r2SCAN run on AlIrTaLi [F-43m, #216] finished: electron effective mass m* = 0.33 mₑ
PBEsol+D3 run on La2OS2 [Cmc2_1, #36] finished: electron effective mass m* = 0.63 mₑ
TASK run on ordered GaTe0.5Se0.5 [Pnma, #62] (remark: doubtful: the cells may be in different spin or electronic states, so their differences needn't come from the stated change) finished: electron effective mass m* = 0.36 mₑ
r2SCAN run on AgIBr2 [C2/m, #12] finished: electron effective mass m* = 0.41 mₑ
MS0 run on Hg2Ag4SiGeS8 [Pm, #6] finished: electron effective mass m* = 0.16 mₑ
r2SCAN run on AsSeCl [C2/m, #12] finished: electron effective mass m* = 0.61 mₑ
r²SCAN+D3(BJ) run on Bi2O2ClBr [P4mm], sheet, 1 layer finished: electron effective mass m* = 0.27 mₑ
r2SCAN run on PbZrSr2O6 [R3, #146] (remark: doubtful) finished: electron effective mass m* = 0.47 mₑ
SOGGA run on NaK3Cs2I6 [Cm, #8] finished: electron effective mass m* = 0.33 mₑ
r2SCAN run on Ag2Y2TeS3 [Cm, #8] finished: electron effective mass m* = 0.39 mₑ
r²SCAN+D3(BJ)+SOC run on AcFBrI [R3m], sheet, 2 layers finished: electron effective mass m* = 0.58 mₑ
r2SCAN run on Cd2Ba2Se3SO16 [P1, #1] finished: electron effective mass m* = 0.52 mₑ
r2SCAN run on AlYO3 perovskite finished: electron effective mass m* = 1.82 mₑ
optB88-vdW run on YLaNa2TeS3 [Pm, #6] finished: electron effective mass m* = 0.53 mₑ
r²SCAN+D3(BJ)-ATM run on CaRbF3 [P4/mbm, #127] finished: electron effective mass m* = 0.51 mₑ
HSE06 run on Pd5O8 [F-43m] finished: electron effective mass m* = 0.87 mₑ
WC run on Ba2AuN [R-3m] finished: electron effective mass m* = 0.21 mₑ
TASK run on CdCa2I6 [P-31m, #162] finished: electron effective mass m* = 0.79 mₑ
PBEsol run on La3ScO6 [R3] finished: electron effective mass m* = 0.79 mₑ
revTPSS run on Be3Ba3As2PH3 [R3, #146] finished: electron effective mass m* = 0.92 mₑ
r2SCAN run on YGaN2 [P3121] finished: electron effective mass m* = 0.46 mₑ
r2SCAN run on Mg3CaO12 [C2, #5] finished: electron effective mass m* = 1.64 mₑ
r²SCAN+D3(BJ)-ATM run on Ga3AlAu4Zr4 [P-43m, #215] finished: electron effective mass m* = 0.44 mₑ
MS-PBEl run on Bi3SbSe8 [P1, #1] finished: electron effective mass m* = 0.18 mₑ